formula & space group & functional & remark & formation energy [eV/atom] \\
\hline
CsKAs3 & Fmmm & DFT (LDA) & - & -0.48 \\
YTiIr2Al & I-4m2 & DFT-PBEsol & - & -0.84 \\
intermetallic MgLa$_{4}$Cu & P4/mmm & DFT-PBEsol & - & -0.03 \\
intermetallic NiCuZnAl & P4mm & DFT (r2SCAN) & - & -0.33 \\
intermetallic Ba$_{2}$ZnAl$_{2}$ & Immm & vdW-DF & doubtful: it includes the strain energy of another functional's geometry & -0.28 \\
Sr$_{2}$VN$_{3}$ (strontium vanadium nitride) & C2/c & DFT (r2SCAN) & - & -1.36 \\
intermetallic Au$_{2}$Ag$_{3}$Cu$_{2}$ & Cmmm & DFT (r2SCAN) & - & -0.02 \\
pyrite-type CdSe$_{2}$ & - & DFT (LDA) & - & -0.31 \\
V4AlB5 & Amm2 & DFT-PBEsol & - & -0.63 \\
Na$_{3}$LiMn$_{2}$Br$_{4}$Cl$_{4}$ & Pm & SCAN & doubtful: it includes the strain energy of another functional's geometry & -1.75 \\
AgCu$_{2}$PSe$_{4}$ & I-42m & SevenNet-l3i5 (machine-learned potential) & - & -0.14 \\
Ca$_{4}$GeTe$_{5}$ & I4 & vdW-DF3-opt2 & doubtful: it includes the strain energy of another functional's geometry & -1.36 \\